## YCo2AlC (Cmcm)
r²SCAN results
density of states at the Fermi level: 0.51 per eV per atom

## Y5Bi4S (I4/m)
r²SCAN+rVV10 results
density of states at the Fermi level: 0.24 per eV per atom

## tetragonal LaIr$_2$B$_2$C (I4/mmm, no. 139)
r²SCAN results
density of states at the Fermi level: 0.37 per eV per atom

## tetragonal BaPdPtSb$_2$ (I4/mmm, no. 139)
r²SCAN+rVV10 results
density of states at the Fermi level: 0.36 per eV per atom